Simulation summary

Formula, Case, Theory, Remark, "Log10 of the net rate per site in s⁻¹, ignoring competing reactions (150 °C)", "Log10 of the net rate per site in s⁻¹, ignoring competing reactions (250 °C)", "Log10 of the net rate per site in s⁻¹, ignoring competing reactions (350 °C)", "Log10 of the net rate per site in s⁻¹, ignoring competing reactions (450 °C)"
amorphous SiO2 with 4.1 OH per nm², "reaction C5H13O2Si* + H2O → C5H14O3Si + H* at a full inhibitor layer of trimethoxy(propyl)silane (bound by Si(nPr)(OMe)3 + H* → SiC5H13O2* + CH4O; 2.8 per nm²), 1.45 nm² cell, gas at 10 Pa", transition-state theory on rev-vdW-DF2//r²SCAN+rVV10, r2SCAN+rVV10 missed its lab check on layers' densities and losses; one patch of a glass that a learned potential made; the loss may only thin the layer; the slab has a lower form, -11.0, -8.9, -7.5, -6.4